Computed values

rev-vdW-DF2 run on reaction Ru(chd)* + O* → Ru* + cyclo[CH(O)CH2CH2CHCHCH]* on Ru(0001), chd: 1,3-cyclohexadiene finished: length of the breaking Ru-C bond in the transition state = 3.98 Å, dTS(C-O), forming bond = 1.93 Å, transition-state imaginary-mode wavenumber with immobile slab atoms, sign dropped = 358 cm-1, net QTAIM charge on the adsorbate in the transition state = -0.94 e, E_ZPE(TS) − E_ZPE(IS) = -0.12 eV